{"compound": "hydroxylated monoclinic ZrO2(-111) facet bearing 4.5 bridging OH groups per square nanometer", "system": "H2O adsorbed on a full inhibitor layer of butanal (bound by butanal + H* → C4H9O*; 3.0 per nm²), 1.33 nm² supercell", "method": "transition-state theory on r2SCAN+rVV10", "remark": "this method missed its lab check on layers' densities and losses", "k_B T² d ln k_des/dT for molecular desorption at 250 °C [eV]": 1.22, "log₁₀ of the Arrhenius prefactor for desorption of the intact molecule, in s⁻¹, at 250 °C": 16.8, "log10 of the first-order rate constant for molecular desorption in s⁻¹ at 150 °C": 2.2, "log10 of the first-order rate constant for molecular desorption in s⁻¹ at 250 °C": 5.0, "log10 of the first-order rate constant for molecular desorption in s⁻¹ at 350 °C": 6.9, "log10 of the first-order rate constant for molecular desorption in s⁻¹ at 450 °C": 8.3}
{"compound": "isolated neutral Cl–Zn atom pair", "system": "lowest-energy electronic solution found, head-on encounter, energy as E_CM", "method": "scalar-relativistic r2SCAN", "remark": "not checked against measurements", "distance of closest approach at 1 eV [angstrom]": 1.639, "distance of closest approach at 3 eV [angstrom]": 1.559, "distance of closest approach at 10 eV [angstrom]": 1.398, "distance of closest approach at 30 eV [angstrom]": 1.188, "distance of closest approach at 100 eV [angstrom]": 0.919, "distance of closest approach at 300 eV [angstrom]": 0.700}
{"compound": "O/Rh(100) with 27.9 O atoms nm⁻² adsorbed on the originally clean surface", "system": "removal of one surface atom as Rh(g), 1.15 nm² surface cell", "method": "r2SCAN+rVV10", "remark": "not checked against measurements; a rebuilt layer, which a real surface needn't reach; an upper bound; its electronic state is in doubt", "E_removal (easiest site found, any ligands from the surface) [eV]": 7.27}
{"compound": "non-crystalline Si3N4 with 4.3 surface NH2 and 4.3 surface NH per square nanometer", "system": "reaction C7H5O2* + H* → PhCOOH at a full inhibitor layer of benzoic acid (bound by PhCOOH + NH2* → C7H5O2* + NH3; 4.3 per nm²), 1.16 nm² supercell", "method": "r2SCAN+rVV10", "remark": "this method missed its lab check on layers' densities and losses; its edge-sharing tetrahedra may be unusually reactive; one patch of a glass that a learned potential made; other bonds change too; the slab has a lower form", "energy change of reaction, with the products still adsorbed [eV]": 2.47, "energy change of reaction, with the gaseous product released from the surface [eV]": 3.58, "desorption energy of the gaseous by-product [eV]": 1.10}
{"compound": "amorphous Ga-Zn oxide (Ga:Zn = 1:2)", "system": "O atom (of a hydroxyl; neighbours Zn at 1.93 Å (which has 4 O), Zn at 2.01 Å (4 O); H at 0.970 Å; 0.97 Å from the defect) at interstitial H (charge +1; as a hydroxyl; nearest metals Zn at 2.5 Å, Zn at 2.7 Å, Zn at 2.8 Å, Ga at 2.8 Å and Ga at 3.1 Å)", "method": "LAK on r2SCAN geometries", "remark": "such values missed their lab check; a learned potential made the glass; includes a lasting rearrangement of the glass; the sign means little, as η is near 1", "nuclear quadrupole coupling constant C_Q of ¹⁷O [MHz]": -6.79, "electric field gradient asymmetry parameter": 0.90}
{"compound": "an As dangling bond (backed by one Al, one Ga and one In) near the interface of Al2O3 on As-terminated In0.5Ga0.5As(001)", "system": "1.0 Å into the In0.5Ga0.5As from interface 2, the lower As-terminated (001) face of In0.5Ga0.5As against Al2O3, total charge +1, reaction: As-H → bare As + H in a nearby bond", "method": "r2SCAN", "remark": "one path at one site in one model; the bonds that change differ from those named; an end point may not be fully relaxed; more than one step, with one saddle converged; the products have a lower arrangement; not checked against measurements", "reverse reaction barrier [eV]": 0.61}
{"compound": "gaseous GeHF2Cl⁻", "system": "doublet, anion of: chlorodifluorogermane", "method": "ωB97X-D3(BJ)", "θ(Cl–Ge–H) [degrees]": 95, "bond angle ∠(F–Ge–F) [degrees]": 95, "smallest angle subtended at germanium by its fluorine and hydrogen neighbours [degrees]": 97, "largest ∠F–Ge–H [degrees]": 103}
{"compound": "NH2 on RhAl(110) with mixed Al/Rh termination", "system": "surface cell area 1.01 nm²", "method": "r2SCAN+rVV10//rev-vdW-DF2", "remark": "not checked against measurements", "mean reaction energy per adsorbate for forming the adlayer from NH3(g) and H2(g), at 1.0 nm⁻² [eV]": -0.58, "mean reaction energy per adsorbate for forming the adlayer from NH3(g) and H2(g), at 4.0 nm⁻² [eV]": -0.57, "mean reaction energy per adsorbate for forming the adlayer from NH3(g) and H2(g), at 5.9 nm⁻² [eV]": -0.54, "mean reaction energy per adsorbate for forming the adlayer from NH3(g) and H2(g), at 7.9 nm⁻² [eV]": -0.51, "mean reaction energy per adsorbate for forming the adlayer from NH3(g) and H2(g), at 8.9 nm⁻² [eV]": -0.37, "mean reaction energy per adsorbate for forming the adlayer from NH3(g) and H2(g), at 9.9 nm⁻² [eV]": -0.25}
{"compound": "ZnInGaO4", "space_group": "R3m", "system": "Ce on In's site", "method": "r2SCAN", "number of unpaired electrons per defect of charge +1": 0.0, "number of unpaired electrons per defect of charge 0": 1}
{"compound": "aqueous cleavage of the Si-C bond of Si(OH)3-CH2NH2 (a cluster model of a low-k film, as made or after a plasma) by OH⁻", "system": "microsolvated by 3 extra waters, 1 mol/L etchant, associative route", "method": "DLPNO-CCSD(T)/CBS//B3LYP-D4 plus ωB97M-V/SMD solvation", "remark": "this method missed its lab check", "effective activation Gibbs energy at 25 °C (maximum rise above the lowest preceding minimum, reactants included) [kJ mol⁻¹]": 102.9, "log10 of the per-bond transition state theory rate in s⁻¹ at 25 °C in 1 M etchant": -5.2}
{"compound": "a-Ga2O3", "system": "Ga atom (bonded to 4 O; 3.36 Å from the defect) at an O vacancy (charge 0; the missing O was bonded to 3 Ga; nearest metals Ga at 1.6 Å, Ga at 1.6 Å, Ga at 1.9 Å, Ga at 3.4 Å and Ga at 3.5 Å)", "method": "r2SCAN", "remark": "not checked against measurements; a learned potential made the glass; with the core hole its sign may differ", "ΔE_B(Ga 1s, initial state) with respect to the pristine-film Ga average [eV]": 0.08, "ΔE_B(Ga 1s, initial state) with respect to the same site in the defect-free cell [eV]": -0.08}
{"compound": "a 3-atom Ir cluster on Si(100)-(2×1), with one Cl on each dimer atom", "system": "lowest form found, including any reaction with the surface", "method": "r2SCAN+rVV10", "remark": "this method missed its lab check; an atom lies within the surface; may include a change of the surface itself; includes the cost of raising sunken adatoms to the surface; it reacts with the surface, and a lower structure may well be missing", "island binding energy per atom with respect to well-separated adatoms (> 0 if bound) [eV]": 0.49}
{"compound": "W", "space_group": "Im-3m, No. 229", "system": "suspended 1.65 nm diameter [111]-oriented nanowire, 37 atoms per period", "method": "RPBE on rescaled r2SCAN geometries", "remark": "this method missed its lab check on elements' work functions", "work function [eV]": 4.48}
{"compound": "amorphous SiO2 with 4.1 OH per nm²", "system": "band of the rock of CH3 bonded to O (4 modes per cell) at the reacting site after the step O-H* + SiPh(OMe)3 → O-SiPh(OMe)2* + MeOH, 1.5 nm² cell", "method": "r2SCAN+rVV10", "remark": "not checked against measurements; one small patch, and a learned potential made the glass; the product may have lower forms", "IR band intensity per simulation cell (electric field along the surface normal) [km/mol]": 27}
{"compound": "amorphous 2:1:2 indium-gallium-zinc oxide", "system": "O atom (bonded to 1 In, 1 Ga and 2 Zn; 3.21 Å from the defect) at interstitial H (charge -1; as H on metal; nearest metals Zn at 1.6 Å, Zn at 1.7 Å, Ga at 2.8 Å, Zn at 3.3 Å and Ga at 3.3 Å)", "method": "r2SCAN", "remark": "such values missed their lab check; a learned potential made the glass; usually not the lowest form at this charge", "nuclear quadrupole coupling constant C_Q of ¹⁷O [MHz]": 2.41, "electric field gradient asymmetry parameter": 0.73}
{"compound": "H* + TaI2* → HI* + TaI* on Al-terminated Al3Ta(110)", "method": "r2SCAN+rVV10//rev-vdW-DF2", "remark": "the same calculation in rev-vdW-DF2 missed its lab check; no saddle, and the path may rise further", "maximum energy along the proposed reaction path, relative to the separately adsorbed reactants [eV]": 2.06}